Calculated properties

At the PBEsol ΔSCF on r2SCAN+rVV10 geometries level, a Cl atom (bonded to Mo, and to 2 Zn of the surface) of intact adsorbed MoO2Cl2 on fluorinated w-ZnO(10-10), 11.9 F nm⁻² (coverage 0.75 per nm²) (remark: its lab check passed, but had no case like this; the surface is metastable, as it has a lower form; partly dissociated, with a bond stretched by over 18%; at best metastable, as a reacted form is lower; a bond of the surface opens) shows a Cl 2p3/2 binding energy (referenced to the vacuum level of the adsorbate-free surface, calibrated to one measured line) of 205.05 eV.
According to RPBE at r2SCAN's lattice, Be on Si's site next to interstitial F in 4H-SiC in P63mc (4H polytype, charge 0, Cs symmetry) has a bond length r(F–C) in the defect centre of 1.508 angstrom and a bond length r(Be–F) in the defect centre of 1.538 angstrom.
According to DFT-r2SCAN, Si3Ge (P-4m2) with Sn on 0.521% of the Si sites (1.9×10²⁰ cm⁻³) (ordered alloy, periodic array of neutral dopants, site beside 2 Si and 2 Ge, at the undoped r2SCAN lattice, site symmetry mm2) (remark: not checked against measurements; another form is close in energy, and other methods may prefer it) has a ⟨dNN⟩ around Sn of 2.554 angstrom, a minimum nearest-neighbour distance of Sn of 2.540 angstrom, a d_max(Sn–NN) of 2.569 angstrom, a Sn displacement from the substitutional site of 0.00 angstrom, a mean NN distance dNN of the replaced atom (undoped host) of 2.379 angstrom and an average linear lattice strain if the cell were allowed to relax of 0.075 %.
According to PBEsol on r2SCAN geometries, Rh at the Al position in niobium trialuminide (NbAl3) in #139 (the lowest of the inequivalent sites, rich limits set by the pure elements or spontaneous vacancies, ignoring other compounds) (remark: not checked against measurements) has a solution energy of Rh under Nb-rich conditions, relative to bulk Rh of -0.54 eV and a solution energy of Rh under Al-rich conditions, relative to bulk Rh of 0.02 eV.
At the r2SCAN+rVV10 level, monoclinic (P21/c) HfO2 with Tm on 6.25% of the cation sites and compensating vacancies on 1.56% of the O sites (stress-free, one quasi-random Hf30Tm2O63 cell) shows an average QTAIM atomic charge of Tm of 2.19 e, an average QTAIM atomic charge of Hf of 2.72 e and an average QTAIM atomic charge of O of -1.36 e.
At the r2SCAN+rVV10 level, the ligand transfer F* + NbCl5 → Cl* + NbFCl4, which hands Cl to the added Zr atom (originally bonded to 6 F) on β-phase ZrF4(100) with a single added ZrF4 unit (1.54 nm² cell) shows an interatomic Cl-Zr distance in the activated complex (bond made by the reaction) of 2.41 angstrom, an interatomic Nb-F distance in the activated complex (bond made by the reaction) of 2.02 angstrom, a r(Nb-Cl) at the TS, bond broken of 3.52 angstrom, a r(F-Zr) at the TS, bond broken of 2.18 angstrom and an ω_imag at the TS, lower bound on its absolute value of 36 1/cm.
According to DD-RSH-CAM, Ag at the Zr position in lead zirconate titanate 50/50 (Pb2ZrTiO6) in #160 has a ZPL of the conduction-band-to-defect transition (initial charge state -2) of 3.35 eV, a reorganisation energy λ for electron capture by a centre of charge -2 of 1.38 eV, a mean phonon energy of the q → q − 1 electron-capture transition with q = -2 of 63 meV, a classical barrier for electron capture by multiphonon emission at a center of charge -2 of 0.70 eV, a luminescence band maximum for radiative capture of an electron by the defect with charge -2 of 1.97 eV and a photoluminescence linewidth at 300 K for recombination of a conduction-band electron with the defect in charge state -2 of 0.76 eV.
According to r2SCAN ΔSCF on r2SCAN+rVV10 geometries, a surface Rh atom (bonded to 9 Rh, and to Mo of the adsorbate; 0.1 Å below the adsorbate-free surface's top heavy atom) beside intact adsorbed MoCl5 on bare Rh(111) (coverage 1.01 per nm²) (remark: its lab check passed, but had no case like this; includes a rearrangement of the slab) has an EB(Rh 3d5/2) (EF = 0, calibrated to one experimental line) of 307.08 eV, a ΔEB(Rh 3d5/2) relative to the substrate line of -0.14 eV, a Rh 3d5/2 CLS in the initial-state approximation, relative to the substrate peak of -0.32 eV and a final-state component of the Rh 3d5/2 CLS (referenced to the substrate line) of 0.18 eV.
At the HSE06 ΔSCF on r2SCAN+rVV10 geometries level, a surface O atom (bonded to Hf, and to W of the adsorbate; 1.1 Å below the adsorbate-free surface's top heavy atom) beside intact adsorbed WCl6 on a-HfO2 (6.7 OH/nm²) (coverage 0.84 per nm²) (remark: its lab check passed, but had no case like this; one small patch, and a learned potential made the glass; at best metastable, as a reacted form is lower; a bond of the surface opens) shows an O 1s binding energy (referenced to the vacuum level of the adsorbate-free surface, calibrated to one measured line) of 535.53 eV and a ΔEB(O 1s) relative to the substrate line of 1.18 eV.
According to r2SCAN on HSE06 geometries, a Fe substitutional in cubic diamond (carbon) (charge -1, spin 1/2, about C3v symmetry, nucleus: C with 4 C at 1.49 to 1.55 Å, 2.51 Å from the atom with the most spin, mean of 3 alike) has a site spin magnetisation (Voronoi-cell integration) of -0.001 electrons.
At the binary-encounter-Bethe (BEB) theory on Hartree-Fock orbitals with an ωB97M-V threshold level, gaseous MgCpH (name: (cyclopentadienyl)hydridomagnesium) (remark: this method missed its lab check) shows a maximum total ionisation cross section by electron impact of 13.7 Å².
At the ωB97M-V/SMD//B3LYP-D4 level, the breaking of the In-P bond in a cluster model of InP, In(OH)2(H2O)-PH2, on reaction with OH⁻ in the aqueous phase (4 further explicit waters, etchant at 1 mol/L, hydrolysis) (remark: this method missed its lab check; includes the metal's uptake of water; the metal may hold too few waters) shows an Eel(reactant complex) − Eel(separated reactants) of -125.3 kJ/mol, an electronic energy of the first transition state relative to the separated reactants (In-P breaks) of -15.1 kJ/mol, an electronic energy of the intermediate relative to the separated reactants (with the bond broken and no new group other than water on the metal) of -19.8 kJ/mol, an electronic energy of TS2 (H transfer) relative to the separated reactants of -6.3 kJ/mol and an electronic energy ΔE of the product complex referenced to the free reactants of -73.2 kJ/mol.